PBEsol predicts that Al1 Cr1 La2 O6 [P4/mmm] (remark: not the ground state) has a hole mass (harmonic mean over directions) of 1.740 m_e, a shear modulus (Hill average) of 125.4 GPa, a Young's modulus (Hill average) of 313.1 GPa, an elastic constant C11 of 373.0 GPa, an elastic constant C12 of 136.6 GPa and an elastic constant C13 of 111.7 GPa.
PBEsol predicts that MnFe2Sn [P4/mmm] has a calculated band gap of 0.00 eV.
HSE06 gives NpH3 [P-3m1] (+1.2% biaxial strain in the (0001) plane) a magnetic moment of 0.00 μB per atom.
PBEsol predicts that Ru7Al [Fm-3m] (on the lattice of Co7Al) has a density of states within about 0.2 eV of the Fermi level of 0.822 states/eV per atom.
r²SCAN predicts that SnZnSSe [P2/m] has a mean distance from the Zn site to its 6 nearest neighbours of 2.661 Å.
HSE06 gives Cd1 Cu2 Se2 Si1 Te2 [Fmm2] (biaxial ε_∥ = -1.5%, (100) plane) a longest distance from Cu to its first shell of neighbours of 2.565 Å and a strain normal to the (100) plane of 1.332 %.
SevenNet-0 (machine-learned potential) gives Ga2 In3 N3 Sb2 [Imm2] a volume of 20.3 Å³ per atom.
HSE06 predicts that Cr1 Sb1 Zr1 [Pnma] (uniaxial strain ε = -0.8% along [010]) has a calculated band gap of 0.00 eV.
TASK gives NiAs-type TiSe [P63/mmc] (at 3 GPa) a density of states within about 0.2 eV of the Fermi level of 0.567 states/eV per atom and a mean Fermi velocity of 2.501 10⁵ m/s.
r²SCAN predicts that Ag3 Co4 Ru1 [Pmmm] (constrained to the RuCo4Ni3 lattice) has a magnetic moment of 1.05 μB per atom.
r²SCAN+rVV10 gives HfNiGe [P4/nmm] a calculated band gap of 0.00 eV.
r²SCAN gives K2Sn2O5 [C2/m] an electron effective mass of 0.36 electron masses.
PBEsol predicts that Ta1 Zn1 [P4/nmm] (remark: without LO-TO splitting) has a highest zone-center phonon of 189 cm⁻¹.
HSEsol gives Ce2 Li2 O2 S1 Te1 [Imma] a magnetic moment of 0.25 μB per atom.
PET-MAD-S 1.6 (machine-learned potential) predicts that Cd2 Mg2 Te5 Zn1 [R3m] has a volume of 26.7 Å³ per atom.
vdW-DF predicts that Al1 Br1 F1 [P-1] has a volume of 24.0 Å³ per atom.